Computed values

| formula | system | method | remark | result |
|---|---|---|---|---|
| Si0.5Ge0.5(100)-(2×1) with one H on each dimer atom, then O added at 13.1 per nm² | recoil ejection of Si(OH)2 from the surface, 12.34 eV of recoil energy imparted along the outward normal to the entire Si(OH)2 moiety, attached via 2 Si–O bonds with its Si lying 1.80 Å beneath the topmost atom, 1.22 nm² simulation cell, 0 K, single run | r2SCAN molecular dynamics | - | polar emission angle of SiO(OH)2 on clearing the surface 30 °; in-plane centre-of-mass kinetic energy of the SiO(OH)2 group as it comes free 0.17 eV; kinetic energy of SiO(OH)2 in its center-of-mass frame as it clears the surface 1.90 eV; lattice kinetic energy as the departing SiO(OH)2 clears the slab 1.33 eV; largest substrate-atom displacement u_max at the instant the emitted SiO(OH)2 gets clear 0.99 Å |
| (111)-oriented aluminum with 4.8 × 10¹⁴ chlorine atoms/cm² added to its bare surface | recoil ejection of AlCl from the surface, kick along the outward normal to the group fragment of 1 Al and 1 Cl as a whole with ligands that it shared with its neighbours, which has 9 Al-Al and 1 Cl-Al bonds to the surface and whose Al lies 5.60 Å below the highest atom, 0.83 nm² cell at 0 K, one trajectory after a recoil of 5.005 eV | r2SCAN molecular dynamics | - | polar emission angle of Al2Cl4 on clearing the surface 10 °; in-plane centre-of-mass kinetic energy of the Al2Cl4 group as it comes free 0.01 eV; kinetic energy of Al2Cl4 in its center-of-mass frame as it clears the surface 1.05 eV; lattice kinetic energy as the departing Al2Cl4 clears the slab 0.14 eV; largest substrate-atom displacement u_max at the instant the emitted Al2Cl4 gets clear 0.21 Å |
| clean Ge(100)-p(2×2) buckled-dimer surface after addition of 1.6 O atoms per nm² | recoil ejection of Ge from the surface, θ = 0° kick along the outward normal to Ge, 5.984 eV, anchored by 3 Ge-Ge and 2 Ge-O bonds, 0.82 Å below the highest atom, 1.28 nm² cell, 0 K, single trajectory | r2SCAN molecular dynamics | - | polar emission angle of GeO on clearing the surface 45 °; in-plane centre-of-mass kinetic energy of the GeO group as it comes free 0.31 eV; kinetic energy of GeO in its center-of-mass frame as it clears the surface 0.05 eV; lattice kinetic energy as the departing GeO clears the slab 0.46 eV; largest substrate-atom displacement u_max at the instant the emitted GeO gets clear 0.55 Å |
| hydroxylated m-HfO2 (-111) with 2.3/nm² terminal OH and 2.3/nm² bridging OH, subsequently modified by replacing OH with F (3.1/nm²) | recoil ejection of HfF from the surface, single trajectory, E_recoil = 22.49 eV, HfF with its bridging ligands kicked collectively along the outward normal, 6 Hf–O + 1 F–Hf bonds to the surface, Hf depth 2.66 Å below the top atom, cell area 1.31 nm², 0 K | r2SCAN molecular dynamics | may be off, as the trajectory didn't conserve energy well | polar emission angle of HfFO2 on clearing the surface 13 °; in-plane centre-of-mass kinetic energy of the HfFO2 group as it comes free 0.17 eV; kinetic energy of HfFO2 in its center-of-mass frame as it clears the surface 0.54 eV; lattice kinetic energy as the departing HfFO2 clears the slab 3.19 eV; largest substrate-atom displacement u_max at the instant the emitted HfFO2 gets clear 2.18 Å |